First-principles data

| formula | theory | result |
|---|---|---|
| 1T-HfSe2 | r2SCAN+rVV10 | root-mean-square displacement of hafnium along the c axis at 298 K 0.119 Å; √⟨u_⊥c²⟩ of Hf at 298 K 0.081 Å; root-mean-square displacement of selenium along the c axis at 298 K 0.098 Å; √⟨u_⊥c²⟩ of Se at 298 K 0.088 Å |
| defect chalcopyrite HgAl2Te4 | r2SCAN+rVV10 | per-axis rms displacement of Hg atoms from equilibrium at 0 K 0.044 Å; per-axis rms displacement of Al atoms from equilibrium at 0 K 0.055 Å; per-axis rms displacement of Te atoms from equilibrium at 0 K 0.042 Å |